Computed values

Crystal; System; Theory; Remark; Ga 2p core-level shift with respect to Ga_Si in the -1 charge state [eV]; Initial-state term of ΔE_B(Ga 2p) (reference: Ga on the Si site, defect charge -1) [eV]; Final-state relaxation contribution to the Ga 2p BE shift (reference: Ga on the Si sublattice at charge -1) [eV]
Si-I; nickel–gallium complex (Ni_{i}–Ga_{Si}), charge -1, atom: Ga with 4 Si at 2.39 Å and 1 Ni at 3.06 Å, part of the defect; r²SCAN ΔSCF; "such values missed their lab check, which had only other elements; one k-point can split like atoms by about 0.3 eV"; 0.07; 0.08; -0.01